Computed values

## Hf6CoSi3 (Immm)
DFT-r2SCAN results
calculated density: 11.31 g/cc
signed distance to the hull of all other phases (positive above): 123 meV atom⁻¹
cohesive energy: 6.32 eV per atom
D(EF): 0.76 per eV per atom

## Cd2Os2O7 (Fd-3m)
DFT-r2SCAN results
calculated density: 8.99 g/cc
signed distance to the hull of all other phases (positive above): -87 meV atom⁻¹
cohesive energy: 4.72 eV per atom

## MgGe(BO3)2 (R-3)
DFT-PBE results
calculated density: 3.94 g/cc
cohesive energy: 5.90 eV per atom

## LaFeNi4 (P6/mmm)
DFT-r2SCAN results
calculated density: 8.24 g/cc
signed distance to the hull of all other phases (positive above): 24 meV atom⁻¹
cohesive energy: 4.72 eV per atom
D(EF): 0.63 per eV per atom

## Ni3UO6 (Cmc21)
r2SCAN+rVV10 results
calculated density: 7.54 g/cc
cohesive energy: 5.76 eV per atom

## CsAlTi2O6 (P-1)
r2SCAN+rVV10 results
calculated density: 4.22 g/cc
cohesive energy: 6.35 eV per atom

## Ba(IO3)2 (C2/c)
DFT-r2SCAN results
calculated density: 4.81 g/cc
signed distance to the hull of all other phases (positive above): -142 meV atom⁻¹
cohesive energy: 3.54 eV per atom
lab value: density 5.23 g/cm³ (293 K)

## Er3Ni2Ga2Si2 (Amm2)
DFT-r2SCAN results
calculated density: 8.63 g/cc
signed distance to the hull of all other phases (positive above): 74 meV atom⁻¹
D(EF): 0.30 per eV per atom

## Bi2MoO5I2 (Amm2)
r2SCAN+rVV10 results
calculated density: 6.34 g/cc
signed distance to the hull of all other phases (positive above): 105 meV atom⁻¹
cohesive energy: 4.19 eV per atom

## AcOCl (P4/nmm)
r2SCAN+rVV10 results
calculated density: 7.26 g/cc
signed distance to the hull of all other phases (positive above): -244 meV atom⁻¹
cohesive energy: 6.26 eV per atom
lab value: density 7.23 g/cm³ (PbFCl type, X-ray density from lattice constants, X-ray diffraction)

## RbCrRe2As3 (P2_1/m)
r2SCAN+rVV10 results
calculated density: 7.57 g/cc
cohesive energy: 4.49 eV per atom

## Ca2Hf3Ta2O13 (P1)
DFT-r2SCAN results
calculated density: 8.38 g/cc
signed distance to the hull of all other phases (positive above): 90 meV atom⁻¹
cohesive energy: 7.26 eV per atom